formula & space group & case & functional & remark & result \\
\hline
yttrium zirconium nitride (YZr$_{4}$N$_{4}$) & I4/m & $\mathrm{P_{N}}$, 1 in 16 & DFT-LDA & - & density of states within about 0.4 eV of the Fermi level 0.352 states/eV per atom \\
PtAg2Cu4 & R3m & (11-20) surface, 6.8 Å film & HSE06 hybrid DFT & doubtful & work function 4.21 eV \\